DFT results

DFT-r2SCAN run on NbC [Fm-3m], N bound to the C vacancy, N next to 6 Nb (remark: not checked against measurements) finished: interstitial N–vacancy binding energy without zero-point correction (positive = attractive) = 4.83 eV, ZPE-corrected binding energy of interstitial nitrogen to the vacancy (positive for attraction) = 4.89 eV
RPBE on rescaled r2SCAN geometries run on TiB2 [P6/mmm], N bound to the Ti vacancy, N next to 2 B (remark: not checked against measurements) finished: interstitial N–vacancy binding energy without zero-point correction (positive = attractive) = 1.92 eV, vacancy trap binding energy for the nitrogen interstitial (attraction positive, r2SCAN ZPVE included) = 1.96 eV